When the first transition state (TS1) for OH⁻ attack on In(OH)₂(H₂O)-PH₂ (a cluster representing InP) leading to In–P bond rupture in water (1 further explicit water, etchant at 1 mol/L, hydrolysis; at this point: In-P breaks) is calculated with B3LYP-D4/C-PCM, the indium–phosphorus separation along the bond to the leaving group is 3.496 Å and the magnitude of the imaginary wavenumber is 96 cm⁻¹.